gas-phase dissociative ionization e⁻ + SiH(NMe2) → SiH + NMe2⁺ + 2 e⁻ / r2SCAN-D4//ωB97X-D3(BJ) (remark: not checked against measurements; a ground state's spin is unsure; the ion is taken intact, though it has a lower isomer) / thermochemical reaction threshold ΔE(0 K) 12.47 eV
gas-phase dissociative electron attachment e⁻ + CoCl2(NCMe) → CoCl2⁻ + MeCN, NCMe: acetonitrile / r2SCAN-D4//ωB97X-D3(BJ) (remark: not checked against measurements) / thermochemical reaction threshold ΔE(0 K) -1.60 eV